Simulation summary

DFT (r2SCAN) gives BiZnSrH [P3m1, trigonal] a magnetization M of 0.00 μ_B/atom. DFT (r2SCAN) predicts that Ni4Mn2MgLi [P4/mmm, tetragonal] has a magnetization M of 1.16 μ_B/atom. DFT (r2SCAN) predicts that Ga2NaH7 [P2_1/c, monoclinic] has a magnetization M of 0.00 μ_B/atom. DFT (r2SCAN) predicts that YAsS [P2_1/m, monoclinic] has a magnetization M of 0.00 μ_B/atom. DFT (r2SCAN) gives Pd4Sc3Ge4 [Immm, orthorhombic] a magnetization M of 0.00 μ_B/atom. r2SCAN+U gives NiRb3F5 [P4/mmm, tetragonal] a magnetization M of 0.00 μ_B/atom. DFT-PBE predicts that Ti2CoBe [Fm-3m] has a magnetization M of 0.00 μ_B/atom. r2SCAN+U gives Suzuki-phase FeNa6Cl8 (remark: the magnetic order is undecided) a magnetization M of 0.00 μ_B/atom. DFT-PBE gives CsLaCdTe3 [Cmcm] a magnetization M of 0.00 μ_B/atom. DFT-PBE gives AuSrSi3 [I4mm, tetragonal] a magnetization M of 0.00 μ_B/atom. DFT-PBE gives KCuCoSe2 [Cccm] a magnetization M of 0.00 μ_B/atom. r2SCAN+rVV10 predicts that WNBr3 [P2_1/m, monoclinic] has a magnetization M of 0.00 μ_B/atom. DFT (r2SCAN) gives TaCrLaSrO6 [P2_1, monoclinic] a magnetization M of 0.00 μ_B/atom. r2SCAN+rVV10 predicts that SnFr3Br5 [Pnma, orthorhombic] has a magnetization M of 0.00 μ_B/atom. DFT-PBE predicts that FeY2C4 [Ibam, orthorhombic] has a magnetization M of 0.00 μ_B/atom. DFT (r2SCAN) gives GaNa5O4 [P-4m2, tetragonal] a magnetization M of 0.00 μ_B/atom. r2SCAN+U+rVV10 predicts that VO5As [P4/n, tetragonal] has a magnetization M of 0.00 μ_B/atom. DFT-PBE predicts that CoCuS4 [P2_1/c, monoclinic] has a magnetization M of 0.06 μ_B/atom. DFT (r2SCAN) predicts that AgGeIO6 [P312, trigonal] has a magnetization M of 0.00 μ_B/atom. r2SCAN+U+rVV10 gives ReVCl6 [P-1, triclinic] a magnetization M of 0.00 μ_B/atom. DFT (r2SCAN) predicts that OsTiLaO6 [P2/c, monoclinic] has a magnetization M of 0.00 μ_B/atom. DFT (r2SCAN) predicts that LaCaC4 [C2/m, monoclinic] has a magnetization M of 0.00 μ_B/atom. DFT-PBE gives Ga5CoY [P4/mmm, tetragonal] a magnetization M of 0.00 μ_B/atom. optB86b-vdW predicts that Rb2SrSbI [P4/nmm] has a magnetization M of 0.00 μ_B/atom. DFT (r2SCAN) predicts that (C3H3N3)2(I2) [P-1, triclinic] has a magnetization M of 0.00 μ_B/atom. DFT (r2SCAN) gives Sn3Au3ZrCa2 [Imm2, orthorhombic] a magnetization M of 0.00 μ_B/atom. DFT (r2SCAN) gives Li5TlS4 [P-3m1] a magnetization M of 0.00 μ_B/atom. r2SCAN+U predicts that GeVF6 [R-3, rhombohedral] (remark: the magnetic order is undecided) has a magnetization M of 0.38 μ_B/atom. r2SCAN+U gives quadruple perovskite TmCu3Fe4O12 [Im-3] (remark: 4f moments left out) a magnetization M of 0.00 μ_B/atom. DFT-PBE gives In2AgPd2Tb [P-3m1, trigonal] (remark: 4f moments left out) a magnetization M of 0.00 μ_B/atom. r2SCAN+U+rVV10 predicts that MnBF5 [I-4, tetragonal] has a magnetization M of 0.00 μ_B/atom. DFT (r2SCAN) gives Bi4Au3Gd3 [I-43d, cubic] a magnetization M of 0.00 μ_B/atom.